Computed values

rutile (TiO<sub>2</sub>), v<sub>Ti</sub>–F<sub>O</sub> pair | DFT-HSE06 (remark: sensitive to the host's soft mode; F_O–v_Ti(+2) can rearrange into a lower defect; the host may rearrange around F_O–v_Ti(+2); a lower state of F_O–v_Ti(+2) may be missing; F_O–v_Ti can rearrange into a lower defect) | μ<sub>spin</sub>(q = +2) 3 μ_B
BaTm2S4 (space group Pnma), (101) surface, ending in S over Tm, from the bulk band edges | DFT-HSE06 (remark: 4f levels left out) | EA 3.81 eV